Calculated properties

Q: What does N12 give for HgS₂Sn [R-3m]?
A: The enthalpy of formation is -0.25 eV atom⁻¹.

Q: What does DFT (PBEsol) give for Cl₅CrLi₂O [Cm]?
A: The enthalpy of formation is -1.39 eV atom⁻¹.

Task: estimate the DFT (PBEsol) result for AlO₆ScW [P-31c].
Answer: enthalpy of formation -2.73 eV atom⁻¹

Task: estimate the r2SCAN meta-GGA result for CaLiSb [I4/mmm].
Answer: enthalpy of formation -0.94 eV atom⁻¹

Q: What does TM give for GaAlB2N4 [Cm]?
A: The enthalpy of formation is -0.78 eV atom⁻¹.

Q: What does r2SCAN meta-GGA give for AgGaZr [C2/m]?
A: The enthalpy of formation is -0.35 eV atom⁻¹.

Q: What does PET-MAD-S 1.6 (machine-learned potential) give for C₆HfTa₂V₃ [P4mm]?
A: The enthalpy of formation is -0.67 eV atom⁻¹.

Task: estimate the DFT (PBEsol) result for Ba₃Cl₂IP₃Sr₃ [Cm].
Answer: enthalpy of formation -1.64 eV atom⁻¹

Q: What does DFT (PBEsol) give for AgOPr [P4/nmm]?
A: The enthalpy of formation is -1.92 eV atom⁻¹.

Q: What does MACE-MPA-0 (machine-learned potential) give for MgCu2SnS4 [I-42m]?
A: The enthalpy of formation is -0.61 eV atom⁻¹.

Task: estimate the DFT (PBEsol) result for KCuSe [Cmcm].
Answer: enthalpy of formation -0.60 eV atom⁻¹

Q: What does HSE06 hybrid DFT give for AlCa₂N₄ [I4/mmm] (remark: doubtful: it includes the strain energy of another functional's geometry)?
A: The enthalpy of formation is 0.32 eV atom⁻¹.